Computed values

Within r²SCAN+rVV10, Zn_3 on clean Ti-terminated TiN(111) (lowest form found, unreacted with the surface) (remark: this method missed its lab check; the program warned about an electronic state; the slab's magnetism may be an artefact) is found to have an energy to detach one atom as an isolated adatom of 0.22 eV. Within RPBE-D3//r²SCAN+rVV10, SiCl4 adsorbed on hydroxylated β-Ga2O3(010), with 5.8 terminal OH and 5.8 bridging OH per nm² (coverage 0.73 per nm², intact) (remark: not checked against measurements; at best metastable, as a reacted form is lower in r2SCAN+rVV10; a bond of the surface opens) is found to have an adsorption energy (negative if bound) of -0.45 eV. Within one-shot HSE06 on r²SCAN+rVV10 orbitals and geometries, an M-phase (P21/c) Hf₀.₅Zr₀.₅O₂ (001) film with 6 layers of metal ions and vacuum on both sides (Hf and Zr in alternate planes, with 1 HF taken up on each face per 27 Å² cell) (remark: not checked against measurements; sensitive to the arrangement of H; the k-mesh can miss a band edge) is found to have an ionisation energy (face with the higher vacuum level) of 8.68 eV, an ionisation energy (face with the lower vacuum level) of 8.57 eV, an electron affinity (face with the higher vacuum level) of 3.03 eV, an electron affinity (face with the lower vacuum level) of 2.92 eV and a computed band gap (counting any surface states) of 5.65 eV. Within RPBE on rescaled r²SCAN geometries, C trapped at a vacancy of N in tantalum(III) nitride (TaN) [P6̄m2] (C next to 6 Ta, including the vacancy's formation, C taken from CH4 with release of H2, removed N referred to the pure element) (remark: not checked against measurements) is found to have a solution energy (without zero-point energy) of 2.31 eV and a solution energy (with zero-point energy from r2SCAN) of 1.78 eV. Mo(NH₂)(CO)₂* → Mo(NH₂)(CO)* + CO* on the Mo/N-terminated β-Mo₂N(001) surface was studied in harmonic transition-state theory on rev-vdW-DF2 (remark: this method missed its lab check on barriers), where its log10 of the backward rate constant in s⁻¹ (300 °C, per site at unit coverages) equals 7.7. Within r²SCAN+rVV10, tetrakis(dimethylamido)hafnium adsorbed on a full inhibitor layer of 3-hexyne (bound by hexyne → C6H9* + ½ H2; 3.4 per nm²), less one molecule per cell, on bare W(110) (1.48 nm² cell) (remark: not checked against measurements) is found to have a molecular adsorption energy (negative if bound) of -0.89 eV. Within ωB97X-D3(BJ), gaseous MoH2Cl3⁻ (triplet, anion of: trichlorodihydridomolybdenum) is found to have a Hirshfeld charge on the Mo atom of 0.36 e, a Hirshfeld charge on each H atom of -0.12 e, a least positive Hirshfeld charge on one Cl atom of -0.41 e, a most positive Hirshfeld charge on one Cl atom of -0.34 e, a Hirshfeld spin population on the Mo atom of 1.70 and a Hirshfeld spin population on each H atom of 0.00. Within r²SCAN on HSE06 geometries, a Mn(In) center in cubic diindium trioxide (charge +1, spin 3/2, on the In site with 6 O at a mean 2.18 Å, about S6 symmetry, nucleus: In with 6 O at 2.11 to 2.22 Å, 3.82 Å from the atom with the most spin, mean of 6 alike) (remark: the isotropic part lacks core polarization) is found to have an isotropic ¹¹⁵In hyperfine coupling a of 11.9 MHz and an axial ¹¹⁵In hyperfine coupling b (A∥ = a + 2b) of 0.49 MHz. Within DD-PBE0 on HSE06 geometries, the As(Si)–Nᵢ complex in 4H-carborundum (4H polytype, charge +1, spin 1/2, on the quasi-cubic site of Si, about C1 symmetry, nucleus: As with 4 C at 1.84 to 1.92 Å, part of the defect, 1.84 Å from the atom with the most spin) (remark: the isotropic part lacks core polarization) is found to have an isotropic ⁷⁵As hyperfine coupling a of -69.3 MHz and an axial ⁷⁵As hyperfine coupling b (A∥ = a + 2b) of -5.23 MHz. the monocation [Cr(C₂O₄)(H₂O)₄]⁺ in water solution (octahedral, quartet, ligand bound by 2 carboxyl O; ligand, in any protonation state: oxalate) was studied in B3LYP-D4/C-PCM with no outer waters, where its O-H bond length of the most positive H equals 0.973 Å, its zero-point energy equals 336.5 kJ/mol and its coordination number of Cr equals 6. Within RPBE, the asymmetric 21.8° grain boundary (1 -5 3)/(1 -17 5) (Σ21) in CsCl-type RuAl (remark: not checked against measurements; a lower structure may exist) is found to have a grain boundary energy of 1.53 J/m². An O atom (neighbours Zn at 1.93 Å (which has 4 O), Zn at 2.01 Å (4 O), In at 2.13 Å (6 O), Zn at 2.14 Å (4 O); H at 2.17 Å; 2.17 Å from the defect) with the most spin in its sphere at interstitial H (charge 0; as H on metal; nearest metals Zn at 1.6 Å, Zn at 1.7 Å, Zn at 1.9 Å, Zn at 3.2 Å and Zn at 3.2 Å) in In-Ga-Zn oxide (amorphous, 2:1:3 metal atomic ratio) was studied in LAK on r²SCAN geometries (remark: a learned potential made the glass; the structure isn't a minimum in HSE06; this form is never the stable one in HSE06), where its net s spin on the atom (in its PAW sphere) equals 0.007 electrons and its net p spin on the atom (in its PAW sphere) equals 0.151 electrons. Within optB88-vdW//PBE0-D3(BJ), the gas-phase reaction Al(CH3CH(CH2)CH3)2(dmap) → AlH(CH3CH(CH2)CH3)(dmap) + CH3C(CH2)CH3 (dmap: 1-dimethylamino-2-propoxide) (remark: the same calculation in ωB97M-V missed its lab check on main-group barriers) is found to have an activation enthalpy at 298 K (one step) of 150.7 kJ/mol. Within transition-state theory on r²SCAN+rVV10, the reaction O-H* + SiH2(NEt2)2 → O-SiH2(NEt2)* + HNEt2 (SiH2(NEt2)2 = bis(diethylamino)silane) at a full inhibitor layer of (dimethylamino)trimethylsilane (bound by SiMe3(NMe2) + H* → SiC3H9* + C2H7N; 2.8 per nm²), less one molecule per cell, on amorphous SiO₂ film surface with an areal OH density of 4.1/nm² (1.45 nm² cell, gas at 10 Pa) (remark: not checked against measurements; one patch of a glass that a learned potential made; the slab has a lower form; with estimated vibrations) is found to have a Arrhenius activation energy of the reaction from the adsorbed state (250 °C) of 0.56 eV, a log10 of the prefactor of the reaction from the adsorbed state in s⁻¹ (250 °C) of 11.2, a log10 of the rate constant of the reaction from the adsorbed state in s⁻¹ (250 °C) of 5.8, a log10 of the reverse rate constant in s⁻¹ (250 °C) of 2.4 and a log10 of the reaction probability per collision (250 °C) of -7.3. Within ωB97X-D3(BJ), the TS for gas-phase activation of HCl by PtCl₂(CO)₂ via oxidative addition to form PtHCl₃(CO)₂ (singlet path) is found to have a Cl-H distance (breaking bond) of 1.64 Å, a Cl-H Mayer bond order (breaking bond) of 0.45, a Pt-Cl distance (forming bond) of 2.48 Å, a Pt-Cl Mayer bond order (forming bond) of 0.50, a Pt-H distance (forming bond) of 1.66 Å and a Pt-H Mayer bond order (forming bond) of 0.50. Within r²SCAN with semicore states, an O atom (bonded to 3 In and 1 Zn at 2.06 to 2.30 Å) in amorphous In-Zn oxide (In:Zn = 1:1) (defect-free, quenched sample 3) (remark: such values missed their lab check; a learned potential made the glass) is found to have a quadrupole coupling C_Q of ¹⁷O of -2.83 MHz. the gas-phase dissociative ionization e⁻ + Rh(acac)(cod) → Rh(cod) + acac⁺ (rearranged) + 2 e⁻ (acac: acetylacetonato, cod: 1,5-cyclooctadiene) was studied in ωB97M-V//ωB97X-D3(BJ) (remark: not checked against measurements), where its thermochemical threshold energy at 0 K equals 12.57 eV. Within HSE06, an O vacancy with added F near the interface of amorphous Al2O3 on amorphous In3GaZn2O8 (1.3 Å into the amorphous In3GaZn2O8 from interface 1) (remark: one site in one model; shallow levels aren't counted) is found to have a stable charge across the gap of amorphous In3GaZn2O8 of 1 e. gaseous ZnH(hmds) (name: (bis(trimethylsilyl)amido)hydridozinc) was studied in ωB97M-V without VV10//ωB97X-D3(BJ) (remark: not checked against measurements), where its mean static electronic polarizability equals 22.9 Å³. An O atom (neighbours Ga at 1.90 Å (which has 5 O), Ga at 1.94 Å (5 O), Ga at 1.98 Å (5 O), Zn at 2.15 Å (5 O); 2.46 Å from the defect) at interstitial H (charge 0; as H on metal; nearest metals Zn at 1.8 Å, Ga at 2.6 Å, Ga at 2.7 Å, Ga at 2.9 Å and Zn at 3.1 Å) in amorphous In-Ga-Zn oxide (In:Ga:Zn = 2:3:1) was studied in r2SCAN (remark: a learned potential made the glass; this form is never the stable one in HSE06), where its net s spin on the atom (in its PAW sphere) equals 0.005 electrons and its net p spin on the atom (in its PAW sphere) equals 0.073 electrons. the Lu + Ir system (two neutral atoms in free space) (lowest electronic state found, relative to the separate atoms) was studied in scalar-relativistic ωB97M-V (remark: not checked against measurements), where its interaction energy (0.45 Å apart) equals 7246.9 eV, its interaction energy (0.5 Å apart) equals 5092.5 eV, its interaction energy (0.6 Å apart) equals 2577.4 eV, its interaction energy (0.7 Å apart) equals 1388.6 eV, its interaction energy (0.8 Å apart) equals 782.8 eV and its interaction energy (0.9 Å apart) equals 452.2 eV. An O atom (bonded to 1 Si at 1.60 Å and 1 Hf at 1.99 Å with an angle of 131°; 1.7 Å into the amorphous SiO2 from the SiO2/Hf0.5Zr0.5O2 interface nearest the channel's lower face) in a stack of Hf₀.₅Zr₀.₅O₂/SiO₂/(001) Si heterostructure was studied in HSE06 (remark: one small model of the interface), where its intrinsic-atomic-orbital (IAO) charge of O (ground state) equals -0.85 e. β-Ga2O3 (C2/m) with Si on 8.33% of the Ga sites (3.2×10²¹ cm⁻³) (periodic array of neutral dopants, site beside 4 O, at the undoped r2SCAN lattice, no spin-orbit coupling) was studied in r2SCAN (remark: the same calculation in HSE06 missed its lab check), where its rise of the absorption edge (undoped host with as many electrons in rigid bands) equals 1.910 eV, its optical effective mass (undoped host with as many electrons in rigid bands) equals 0.593 m_e and its unscreened plasma energy (undoped host with as many electrons in rigid bands) equals 2.72 eV. A Fe(Sn) center in rutile tin(IV) oxide (charge +1, spin 3/2, about D2h symmetry, nucleus: Sn with 6 O at 2.05 to 2.12 Å, 3.69 Å from the atom with the most spin, mean of 4 alike) was studied in PBEsol on HSE06 geometries (remark: the ground state is unsure), where its net spin on the atom (in its Voronoi cell) equals 0.000 electrons. A Zn atom (bonded to 4 O; 3.90 Å from the defect) at an O vacancy (charge 0; the missing O was bonded to 2 In and 1 Zn; nearest metals Zn at 1.7 Å, In at 1.9 Å, In at 2.4 Å, Zn at 2.9 Å and Zn at 3.1 Å) in InGaZnO₄ (amorphous, quench rate = 270 K/ps) was studied in r2SCAN (remark: such values missed their lab check; a learned potential made the glass), where its quadrupole coupling C_Q of ⁶⁷Zn equals -26.9 MHz and its field-gradient asymmetry η equals 0.56. CaPPt [Pmc2₁] (r2SCAN structure, axes a < c < b) was studied in PBEsol (remark: it has a gap, or nearly one, in some functional, so may be no metal), where its ballistic conductance per area (across the (001) plane) equals 0.0376 ×10¹⁵ S/m², its ballistic conductance per area (across the (100) plane) equals 0.0621 ×10¹⁵ S/m², its ballistic conductance per area (across the (010) plane) equals 0.0553 ×10¹⁵ S/m², its ballistic conductance per area (across the (110) plane) equals 0.0601 ×10¹⁵ S/m², its ballistic conductance per area (across the (101) plane) equals 0.0566 ×10¹⁵ S/m² and its ballistic conductance per area (across the (011) plane) equals 0.0470 ×10¹⁵ S/m². Within optB88-vdW//rev-vdW-DF2, CH₃C-covered Mo/Si-terminated tetragonal MoSi₂(110) (1.25 nm² cell) (remark: not checked against measurements; the surface itself rearranges; at best metastable in rev-vdW-DF2; a forced packing, past saturation) is found to have a mean formation energy per adsorbate (11.2 per nm², against CH4(g) and H2(g)) of 2.67 eV. W segregant at the coincidence interface between Rh(111) and β-Si₃N₄(0001) (most stable site, one solute atom per 1.56 nm², matched at 25:3 surface cells, rotated by 30°, Si3N4 strained by 2% and 2%) was studied in r2SCAN (remark: an idealized interface, with no sites tried inside the Si3N4), where its shortest W-Rh distance from the solute equals 2.64 Å, its Bader charge of the W solute equals 1.22 e, its Hirshfeld magnetic moment of the W solute equals 0.00 μB and its Voronoi volume of the W solute equals 13.5 Å³. Within HSE06, Fe on Al's site in alpha-Al2O3 [R-3c] (net spin 2 μB at charge +1 and 3 μB at charge 0, in a metastable form at charge 0) (remark: a lower electronic state was found; such values missed their lab check) is found to have an emission width at 0 K (electron capture at charge +1) of 0.83 eV. Within r²SCAN+rVV10, the band of the bend of NH bonded to two Si (the highest in wavenumber of 3 such; one mode per cell) at the reacting site after the step Mo(CO)6 → Mo(CO)5* + CO on β-Si₃N₄(0001) (NH₂: 6.0 nm⁻², NH: 6.0 nm⁻²) (1.5 nm² cell) (remark: not checked against measurements; the product may have lower forms) is found to have an infrared intensity (per cell, field normal to the surface) of 9.6 km/mol. Within PBEsol, interstitial chromium diffusion in diamond cubic elemental silicon [Fd3̄m] (path: the lowest for long-range travel, charge +1) (remark: the same calculation in r2SCAN missed its lab check) is found to have a migration volume (positive if pressure raises the barrier) of 7.0 Å³, a slope of the migration barrier with tensile biaxial strain in the (001) plane of -49 meV/%, a slope of the migration barrier with tensile strain under uniaxial stress along [110] (minimum over orientations) of -34 meV/% and a slope of the migration barrier with tensile strain under uniaxial stress along [110] (maximum over orientations) of -12 meV/%. Within r²SCAN with HSE06 band edges, a Cᵢ center in cubic boron nitride (remark: a lower state may be missing; the host's gap may be too narrow) is found to have a transition level above valence band (+2/+1) of 1.07 eV, a transition level below conduction band (+2/+1) of 4.71 eV, a transition level above valence band (+1/0) of 2.64 eV, a transition level below conduction band (+1/0) of 3.15 eV, a transition level above valence band (0/-1) of 4.16 eV and a transition level below conduction band (0/-1) of 1.63 eV.